Computed values

## dangling bond on a silicon atom with two nitrogen and one oxygen nearest neighbors, in the vicinity of the Si₄O₅N₂/Si(001) interface, 1.9 Å into the amorphous Si4O5N2 from interface 1, total charge +1, reaction: Si-H + H on an anion → bare Si + H2
hybrid DFT (HSE06) results
remark: one path at one site in one model; the bonds that change differ from those named; the reactants have a lower arrangement; not checked against measurements
energy of the initial state relative to the neutral dangling bond alone, H2 in the gas and a hole at the valence edge of Si: -1.06 eV

## Si dangling bond back-bonded to three Si atoms near the HfO₂/Si(001) interface, 0.7 Å into the Si from interface 2, the lower (001) face of Si against HfO2, total charge +1, reaction: Si-H + H on an anion → bare Si + H2
hybrid DFT (HSE06) results
remark: one path at one site in one model; may include a change elsewhere in the stack; this method missed its lab check
energy of the initial state relative to the neutral dangling bond alone, H2 in the gas and a hole at the valence edge of Si: -1.76 eV
energy of the transition state relative to the neutral dangling bond alone, H2 in the gas and a hole at the valence edge of Si: 0.17 eV
energy of the final state relative to the neutral dangling bond alone, H2 in the gas and a hole at the valence edge of Si: 0.06 eV

## silicon dangling bond with two Si neighbors and one O neighbor, near the interface between Si(001) and Al₂O₃, 0.6 Å into the Si from interface 1, the upper (001) face of Si against Al2O3, total charge +1, reaction: Si-H + H in a bond of the channel → bare Si + H2
DFT (r2SCAN) results
remark: one path at one site in one model; an end point may not be fully relaxed; the same calculation in HSE06 missed its lab check
energy of the initial state relative to the neutral dangling bond alone, H2 in the gas and a hole at the valence edge of Si: -0.31 eV